Calculated properties

Ruddlesden-Popper barium orthostannate(0 0 1), 19.9 Å film
functional: revPBE
electron affinity: 1.12 eV

ordered SnS0.5Se1.5 [P2_1/m], 2D sheet, 1 layer
functional: PBEsol+D3(BJ)
remark: doubtful
electron affinity: 5.37 eV

Ge4Si3C(11-20) [R3m], 7.5 Å film
functional: r²SCAN
electron affinity: 4.78 eV

InAl2P3 [I-4m2], (100) surface, 4.0 Å film
functional: optB88-vdW
electron affinity: 3.99 eV

In2GaAlP4(0 1 0) [Cm], 4.0 Å film
functional: HSE06@PBE
electron affinity: 3.48 eV

GaAl2P3 [P3m1], (11-20) surface, 5.8 Å film
functional: MS2
electron affinity: 5.14 eV

Sr2CaF6 [P-3m1], (11-20) surface, 7.9 Å film
functional: LDA
electron affinity: 1.13 eV

NaKCl2 [R-3m], (11-20) surface, 8.5 Å film
functional: LDA
electron affinity: 2.11 eV